First-principles data

Si + Sr system (two neutral atoms in free space), lowest electronic state found, head-on collision, by centre-of-mass energy
functional: scalar-relativistic PBE0
remark: not checked against measurements
minimum interatomic separation R_min in a collision at 1000 eV: 0.515 Å
minimum interatomic separation R_min in a collision at 3000 eV: 0.3376 Å

cubic Pt3 Ti1 [Pm-3m], γ-line for a rigid shift of 1/6[11-2] on the (111) plane, between atomic planes 2.26 Å apart
functional: LDA on r2SCAN geometries
remark: not checked against measurements
generalized stacking fault energy (GSFE) at the end of the slip path, relaxed only normal to the fault plane: 607 mJ/m²

the reaction HCOOH* → HCOO* + H* on Ru(0001) precovered with 1.3 PhEt per nm², 1.59 nm² cell, PhEt: ethylbenzene
functional: harmonic transition-state theory on r2SCAN+rVV10//rev-vdW-DF2
remark: the same calculation in rev-vdW-DF2 missed its lab check on clean surfaces' barriers; any barrier to entering the layer is left out
decadic logarithm of the reactive sticking coefficient at 300 °C in the absence of blocking by the layer: 0.0

pristine (111) facet of Cu, ordered monolayer of the carboxylic acid C9H18O2 (R-COOH → RCOO* + ½ H2, R = octyl), 5.21 molecules per nm², 2 per cell
functional: optB88-vdW on rev-vdW-DF2 geometries
remark: this kind of calculation missed its lab check; such changes were mostly too negative; noisy by about 0.05 eV
overlayer-induced change in work function ΔW: -0.99 eV

interstitial F in amorphous In-Ga-Zn oxide (In:Ga:Zn = 3:1:1), at a site where it rests at charge -1 as a fluoride ion, with F bonded to In at 2.15 Å, In at 2.27 Å, Fermi level at the conduction band minimum, against ½F2
functional: r²SCAN
remark: a learned potential made the glass; not checked against measurements; one site in one model
energy of formation for charge state -1: -3.19 eV

antipolar orthorhombic (Pbca) ZrO2 with Ga on 3.12% of the cation sites and Ta on 3.12% of the cation sites, stress-free, one quasi-random Zr30GaTaO64 cell
functional: r²SCAN
remark: not checked against measurements
energy relative to the polar orthorhombic Pca2_1 phase: -3.7 meV per formula unit

Ti at the Σ11 (332) symmetric tilt grain boundary about [1-10] in bcc Mo, one solute atom per 0.93 nm²
functional: RPBE
remark: only its sign in r2SCAN was checked against measurements
Rice-Wang ΔW_sep per solute, most favorable free-surface site on either side of the fracture (< 0 embrittling): -0.22 eV

amorphous SiO2 with 4.1×10¹⁴ OH/cm², benzenethiol adsorbed, 1.45 nm² cell
functional: rev-vdW-DF2//r2SCAN+rVV10
remark: not checked against measurements; one patch of a glass that a learned potential made; the slab has a lower form
E_ads of the molecule (negative = bound): -0.90 eV

Si dangling bond with two Si and one O back bonds near the Si(001)/HfO2 interface, 0.6 Å into the Si from interface 2, the lower (001) face of Si against HfO2, total charge 0, reaction: Si• + NH3 → Si-NH2 + H
functional: HSE
remark: one path at one site in one model; the bonds that change differ from those named; the released atom ends up bonded, not free; not checked against measurements
reverse reaction barrier: 0.54 eV

non-crystalline InGaZnO4, Zn atom (bonded to 5 O; 3.53 Å from the defect) at an O vacancy holding one H (charge -1; as H on metal; the missing O was bonded to 3 In and 1 Ga; nearest metals Ga at 1.5 Å, Zn at 1.9 Å, Ga at 2.2 Å, Zn at 3.2 Å and Ga at 3.3 Å)
functional: HSE06 on r2SCAN geometries
remark: such values missed their lab check; a learned potential made the glass; metals trap two of the electrons, and in HSE06 such forms are almost never as stable as charge +1
⁶⁷Zn quadrupole coupling C_Q (eQV_zz/h): 28.4 MHz

NH3 adsorbed on Si-terminated ZrSi2(021) (axes c < a < b)
functional: RPBE//rev-vdW-DF2
remark: the same calculation in rev-vdW-DF2 missed its lab check
adsorption energy E_ads (negative = bound): -0.51 eV

elementary step W(CH3)5* + * → W(CH3)4* + CH3* on W(110)
functional: harmonic transition-state theory on RPBE//rev-vdW-DF2
remark: no saddle, as the path falls straight to the products
log10(kf/s⁻¹) at 200 °C: 13.0
log10(kf/s⁻¹) at 300 °C: 13.0
log10(kf/s⁻¹) at 400 °C: 13.0
log10 of the reverse reaction rate per site in s⁻¹ at unit coverages and 300 °C: 6.1

bare Si(001)-2×1 surface, reaction SiH2Cl2(g) → SiHCl2* + H* (dissociative adsorption) at neighbouring atoms of two dimers in one row (bare Si and bare Si), 2.36 nm² cell
functional: RPBE//r2SCAN+rVV10
remark: not checked against measurements; the path was followed in a higher electronic state
reaction energy ΔE, separated reactants → product: -1.33 eV

gaseous Sn(OAc)2, name: bis(acetato)tin
functional: ωB97M-V//ωB97X-D3(BJ)
Sn 5p character of the excess-electron orbital in the rearranged anion: 94 %
rms radius of the added electron's orbital after rearrangement of the anion: 2.1 Å

carbon-depositing step CH3C(C)C* → CH3CC* + C* on the (111) face of iridium
functional: harmonic transition-state theory on RPBE//rev-vdW-DF2
log10(kf/s⁻¹) at 200 °C: 2.3
log10(kf/s⁻¹) at 300 °C: 4.3
log10(kf/s⁻¹) at 400 °C: 5.7
log10 of the reverse reaction rate per site in s⁻¹ at unit coverages and 300 °C: 4.3

gas-phase electron–MoBr4 collision process yielding the MoBr3⁺ fragment ion, a neutral Br atom and 2 free electrons
functional: ωB97M-V//ωB97X-D3(BJ)
remark: not checked against measurements
thermochemical threshold at 0 K: 11.48 eV

a-InGaZnO (In:Ga:Zn = 4:1:1), In atom (bonded to 6 O and 1 H; to 6 O without the defect; 2.16 Å from the defect) at interstitial H (charge -1; as H on metal; nearest metals In at 1.9 Å, In at 2.2 Å, In at 2.5 Å, In at 2.6 Å and Zn at 3.2 Å)
functional: LAK on r2SCAN geometries
remark: such values missed their lab check, which had only other elements; a learned potential made the glass; usually not the lowest form at this charge; includes a lasting rearrangement of the glass
¹¹⁵In quadrupolar coupling constant C_Q: -159 MHz

amorphous HfO2 with a surface fluorine density of 6.7 nm⁻², C atom (bonded to H and 2 C; one of 3 alike) of intact adsorbed pyridine, coverage 0.84 per nm²
functional: PBEsol ΔSCF on r2SCAN+rVV10 geometries
remark: not checked against measurements; one small patch, and a learned potential made the glass; the surface is metastable, as it has a lower form
core-level C 1s binding-energy shift (relative to C bonded to H and 2 C in gaseous pyridine, 1.39 and 1.39 Å from its heavy neighbours): 0.10 eV

amorphous In-Ga-Zn oxide (In:Ga:Zn = 1:3:2), O atom (bonded to 1 In, 1 Ga and 1 Zn; 3.91 Å from the defect) at interstitial H (charge -1; as a hydroxyl; nearest metals Ga at 2.5 Å, Zn at 2.5 Å, Ga at 2.6 Å, In at 3.0 Å and Zn at 3.4 Å)
functional: r²SCAN
remark: such values missed their lab check; a learned potential made the glass; metals trap two of the electrons, and in HSE06 such forms are almost never as stable as charge +1
¹⁷O quadrupolar coupling constant C_Q: 5.10 MHz
ηQ: 0.29

interstitial In in Si-rich a-SiN:H (13 at.% H), mean over cells' lowest sites
functional: PBEsol on r2SCAN geometries
remark: not checked against measurements; the glass is a bond-switching model; charge or spin leaves the guest in some cells
E(+1/0) - E_VBM: 1.62 eV

gas-phase dissociative electron attachment e⁻ + SnMe2I2 → SnMe2I⁻ + I
functional: CCSD(T)//ωB97X-D3(BJ)
remark: not checked against measurements
thermochemical threshold at 0 K: 0.28 eV

CH3C* dissociation to CH2C* + H* at the (111) surface of rhodium
functional: optB88-vdW//rev-vdW-DF2
remark: the same calculation in rev-vdW-DF2 missed its lab check
barrier height from the adsorbed reactant to the transition state: 0.96 eV

a-InGaZnO (In:Ga:Zn = 2:2:1), Ga atom (bonded to 4 O; 2.50 Å from the defect) at interstitial H (charge -1; as H on metal; nearest metals Zn at 1.8 Å, In at 1.8 Å, Ga at 2.5 Å, Ga at 3.1 Å and In at 3.2 Å)
functional: r²SCAN
remark: such values missed their lab check; a learned potential made the glass; usually not the lowest form at this charge
nuclear quadrupole coupling constant C_Q of ⁷¹Ga: -13.3 MHz
ηQ: 0.63

the aqueous cleavage of the Sc-O bond of Sc(OH)F(H2O)-OSc(OH)2(H2O) (a cluster model of Sc2O3) by HF2⁻, 3 further explicit waters, etchant at 1 mol/L, an alternative to the lowest path found, a path on which the metal first binds the new group
functional: r2SCAN-D4/SMD//B3LYP-D4
remark: this method missed its lab check; the metal has fewer neighbors than in many solids, so may react far more easily than its film; the metal may hold too few waters; ωB97M-V's barriers on metals are below measured ones; forms with a further bridge, which can be much lower, were left out
ΔG‡(25 °C, largest rise from reactants or any earlier minimum): 47.2 kJ/mol

Ni→Al substitution (Ni in place of Al) at the Σ3 (111)[1-10] symmetric tilt GB in CsCl-structure NiAl, one antisite atom per 0.57 nm²
functional: GGA-PBEsol
remark: not checked against measurements
E_seg at the most stable segregation site, relative to a substitutional site in bulk NiAl (negative if bound): -0.06 eV

bare W(110) vs. amorphous Si3N4 (4.3 nm⁻² NH2, 4.3 nm⁻² NH), initial uptake of SiH3(NSi2H6) after the inhibitor aniline (100 Pa; a layer with a one-molecule gap in each cell wherever it stays), precursor at 10 Pa
functional: transition-state theory on rev-vdW-DF2//r2SCAN+rVV10 (no better than guessing on published processes)
remark: this method missed its lab check on sticking probabilities; first steps on ideal surfaces, not a film's selectivity; one patch of a glass that a learned potential made; the slab has a lower form; this approach missed its lab check on selectivity; uptake on Si3N4 may be too low; uptake on W(110) may be too high
log10 of the ratio of the uptake rate on W(110) to that on Si3N4 at 150 °C: 9.9
log10 of the ratio of the uptake rate on W(110) to that on Si3N4 at 250 °C: 9.0
log10 of the ratio of the uptake rate on W(110) to that on Si3N4 at 350 °C: 8.4

a-C:H with 36 at.% H (modeled as C96H54), one N2 molecule, at one cell's lowest site, centred 2.86 Å from the nearest atom of the undisturbed glass, closest contact N to H 2.62 Å
functional: r2SCAN+rVV10
remark: not checked against measurements; the glass is a bond-switching model; for the intact gas, which may also react with the glass
E(host + dissolved gas) − E(host) − E(free gas): -0.35 eV
vibrational zero-point contribution to the solution energy E_sol: 0.02 eV

gas-phase reaction CHCNH2 → CHCNH + H
functional: a collision-limit estimate on ωB97M(2)//PBE0-D3(BJ) with Lindemann falloff
remark: not checked against measurements
upper-limit log10 k (k in s⁻¹) at 300 °C with 100 Pa of N2 as bath gas: -17.9

otherwise clean GaAs(111)A-2×2, reaction H* + H* → H2(g) (recombinative desorption) at two bonded surface atoms (Ga-H and As-H), 1.66 nm² cell
functional: rev-vdW-DF2//r2SCAN+rVV10
remark: r2SCAN+rVV10 missed its lab check on barriers; a higher saddle may lie on the way
activation barrier: 1.18 eV
activation energy of the reverse reaction starting from the adsorbed products: 1.55 eV

Mn + Ni system (two neutral atoms in free space), lowest electronic state found, spin-unrestricted
functional: scalar-relativistic ωB97M-V
remark: unlike r2SCAN's
2M_S at R = 1.3 Å: 3
2M_S at R = 2 Å: 7

Na + Cs system (two neutral atoms in free space), lowest electronic state found, relative to the separate atoms
functional: scalar-relativistic ωB97M-V
remark: not checked against measurements
two-body interaction energy at 0.2 Å separation: 10571.2 eV
two-body interaction energy at 0.25 Å separation: 6520.1 eV
two-body interaction energy at 0.3 Å separation: 4339.7 eV
two-body interaction energy at 0.4 Å separation: 2141.7 eV
two-body interaction energy at 0.45 Å separation: 1550.8 eV
two-body interaction energy at 0.5 Å separation: 1152.2 eV

rupture of the silicon–carbon bond of the low-k organosilicate model compound Si(OH)3-CH3 by HF in an aqueous medium, 3 further explicit waters, etchant at 1 mol/L, a second alternative to the lowest path found, dissociative path
functional: DLPNO-CCSD(T)/CBS//B3LYP-D4 plus ωB97M-V/SMD solvation
remark: this method missed its lab check; rough, as a constrained structure stands in for a saddle
ΔG‡(25 °C, largest rise from reactants or any earlier minimum): 198.9 kJ/mol